Calculated properties

AlN (wurtzite), Zn content 8.33% and Si content 8.33% of cation sites, (0001)-oriented film at -3% epitaxial strain, biaxial, one Al40Zn4Si4N48 special quasirandom structure, uniform switching through the hexagonal layered (h-BN-type) phase by DFT (LDA) (remark: the same calculation in r2SCAN+rVV10 missed its lab check; real films switch at far lower fields) => intrinsic coercive field from the path's steepest slope (forward) 53.4 MV/cm, intrinsic coercive field from the path's steepest slope (backward) 54.3 MV/cm
polar o-ZrO2 with 6.25% of the cations replaced by Sm and 1.56% of the O sites left vacant as compensation, zero stress, single Zr30Sm2O63 SQS, homogeneous polarization switching via Pbcm, O ions crossing the cation planes by DFT-PBEsol (remark: the same calculation in r2SCAN+rVV10 missed its lab check; real films switch at far lower fields) => intrinsic coercive field from the path's steepest slope (forward) 15.2 MV/cm, intrinsic coercive field from the path's steepest slope (backward) 14.7 MV/cm
polar orthorhombic (Pca21) HfO2 with Gd on 3.12% of the cation sites and Nb on 3.12% of the cation sites, stress-free, one quasi-random Hf30GdNbO64 cell, uniform polarization reversal with the polar and spacer layers swapping roles by r2SCAN+rVV10 (remark: this method missed its lab check; another path to the same state is lower; real films switch at far lower fields) => intrinsic coercive field from the path's steepest slope (forward) 15.5 MV/cm, intrinsic coercive field from the path's steepest slope (backward) 16.0 MV/cm
Pca2₁ HfO2 with 12.5% Sn on the cation sites, stress-free boundary conditions, one quasirandom Hf28Sn4O64 simulation cell, whole-cell polarization switching that swaps polar and spacer layers by DFT (LDA) (remark: the same calculation in r2SCAN+rVV10 missed its lab check; real films switch at far lower fields) => intrinsic coercive field from the path's steepest slope (forward) 15.5 MV/cm, intrinsic coercive field from the path's steepest slope (backward) 15.1 MV/cm
B-doped wurtzite AlN with B on 16.7% of cation sites, (0001)-oriented film at -2% epitaxial strain, biaxial, one Al40B8N48 special quasirandom structure, uniform switching through the hexagonal layered (h-BN-type) phase by DFT-r2SCAN (remark: the same calculation in r2SCAN+rVV10 missed its lab check; real films switch at far lower fields) => intrinsic coercive field from the path's steepest slope (forward) 44.0 MV/cm, intrinsic coercive field from the path's steepest slope (backward) 44.0 MV/cm
polar orthorhombic (Pca21) ZrO2 with Gd on 6.25% of the cation sites and compensating vacancies on 1.56% of the O sites, (111) film at +2% biaxial strain, one quasi-random Zr30Gd2O63 cell, uniform polarization reversal with the polar and spacer layers swapping roles by DFT (LDA) (remark: the same calculation in r2SCAN+rVV10 missed its lab check; real films switch at far lower fields) => intrinsic coercive field from the path's steepest slope (forward) 4.7 MV/cm, intrinsic coercive field from the path's steepest slope (backward) 4.0 MV/cm
polar orthorhombic (Pca21) HfO2 with Gd on 6.25% of the cation sites and Nb on 6.25% of the cation sites, stress-free, one quasi-random Hf28Gd2Nb2O64 cell, uniform polarization reversal with oxygen crossing the cation planes, through Pbcm by r2SCAN+rVV10 (remark: this method missed its lab check; real films switch at far lower fields) => intrinsic coercive field from the path's steepest slope (forward) 17.1 MV/cm, intrinsic coercive field from the path's steepest slope (backward) 16.9 MV/cm
polar Pca2₁ phase of Hf0.5Zr0.5O2 with 6.25 cat.% Y and 6.25 cat.% Ta, stress-free, one Hf14Zr14Y2Ta2O64 SQS, homogeneous ferroelectric reversal along the tetragonal-mediated path by DFT-r2SCAN (remark: the same calculation in r2SCAN+rVV10 missed its lab check; real films switch at far lower fields) => intrinsic coercive field from the path's steepest slope (forward) 13.5 MV/cm, intrinsic coercive field from the path's steepest slope (backward) 11.5 MV/cm
Pca2₁ ZrO2 with 18.8% Ce on the cation sites, stress-free, one Zr26Ce6O64 SQS, homogeneous ferroelectric reversal along the tetragonal-mediated path by DFT-PBEsol (remark: the same calculation in r2SCAN+rVV10 missed its lab check; real films switch at far lower fields) => intrinsic coercive field from the path's steepest slope (forward) 5.2 MV/cm, intrinsic coercive field from the path's steepest slope (backward) 5.3 MV/cm
polar orthorhombic (Pca21) HfO2 with Ce on 6.25% of the cation sites, (111) film at 0% biaxial strain, one quasi-random Hf30Ce2O64 cell, uniform polarization reversal with the polar and spacer layers swapping roles by DFT-PBEsol (remark: the same calculation in r2SCAN+rVV10 missed its lab check; another path to the same state is lower; real films switch at far lower fields) => intrinsic coercive field from the path's steepest slope (forward) 14.8 MV/cm, intrinsic coercive field from the path's steepest slope (backward) 14.9 MV/cm
GaN (wurtzite), Ca content 4.17% and Nb content 2.08% of cation sites, zero pressure, single Ga45Ca2NbN48 SQS realization, uniform (no nucleation or domain walls) switching through the layered hexagonal structure by DFT (LDA) (remark: the same calculation in r2SCAN+rVV10 missed its lab check; real films switch at far lower fields) => intrinsic coercive field from the path's steepest slope (forward) 36.8 MV/cm, intrinsic coercive field from the path's steepest slope (backward) 36.6 MV/cm
Ce-substituted polar orthorhombic ZrO2 (12.5% of cation sites) with plane-by-plane dopant filling of adjacent cation planes normal to the Pca2_1 c axis, free of stress, Zr28Ce4O64 per cell, coherent 180° polarization switching through the tetragonal (t) phase by DFT-PBEsol (remark: the same calculation in r2SCAN+rVV10 missed its lab check; real films switch at far lower fields) => intrinsic coercive field from the path's steepest slope (forward) 5.0 MV/cm, intrinsic coercive field from the path's steepest slope (backward) 5.0 MV/cm